DFT results

1. low-density amorphous InGaZnO₄ (5.53 g/cm³), In atom (neighbours O at 2.05, 2.10, 2.15 and 2.20 Å; H at 2.01 Å; nearest metal Zn at 2.97 Å; 2.01 Å from the defect) at an O vacancy holding one H (charge 0; as H on metal; the missing O was bonded to 1 In and 2 Zn; nearest metals Zn at 1.5 Å, Zn at 2.2 Å, In at 2.3 Å, Ga at 3.0 Å and Zn at 3.4 Å): LAK on r2SCAN geometries (remark: a learned potential made the glass; it may ionize in a larger cell; this form is never the stable one in HSE06) s-channel spin population in the atom's projector augmented-wave sphere 0.020 electrons, p contribution to the atom's net spin in its projector augmented-wave (PAW) sphere 0.024 electrons, d-projected spin population within the atomic PAW sphere 0.007 electrons
2. amorphous multicomponent oxide with In, Ga and Zn cations in a mole ratio of 2:1:1, Ga atom (neighbours O at 1.80, 1.90 and 1.98 Å; nearest metal In at 2.99 Å; 1.69 Å from the defect) with the most spin in its sphere at an O vacancy with one H 3.4 Å away (charge 0; as H on metal; the missing O was bonded to 3 In and 1 Zn; the metals nearest to the vacant site are Ga at 1.7 Å, In at 1.8 Å, In at 2.3 Å, Zn at 2.9 Å and In at 3.6 Å): r²SCAN (remark: a learned potential made the glass; this form is never the stable one in HSE06) s-channel spin population in the atom's projector augmented-wave sphere 0.120 electrons, p contribution to the atom's net spin in its projector augmented-wave (PAW) sphere 0.106 electrons, d-projected spin population within the atomic PAW sphere 0.002 electrons